Q: What does r2SCAN give for CuPd$_{4}$Mn$_{3}$ (Fmmm, No. 69)?
A: The elastic constant (C11) is 232 GPa, the elastic constant (C12) is 132 GPa, the elastic constant (C13) is 73.9 GPa, the elastic constant (C22) is 199 GPa, the elastic constant (C23) is 132 GPa and the elastic constant (C33) is 235 GPa.

Q: What does r2SCAN give for InLaB$_{12}$ (Fm$\bar{3}$m, No. 225)?
A: The shear modulus is 110 GPa, the Young's modulus is 267 GPa, the Poisson ratio is 0.21, the density is 4.30 g/cm³, the hydrostatic bulk modulus is 153 GPa and the universal anisotropy index is 0.87.

Task: estimate the r²SCAN shifted to the HSE06 gap result for TmMoO4Br (P-1).
Answer: refractive index at long wavelengths 2.03, electronic permittivity 4.12, refractive index at 589 nm 2.09, birefringence at long wavelengths 0.114, birefringence at 589 nm 0.126 and Abbe number 23

Task: estimate the r2SCAN result for AlMnLa$_{2}$S$_{6}$ (P2$_{1}$/c, No. 14).
Answer: calculated least direct gap 0.86 eV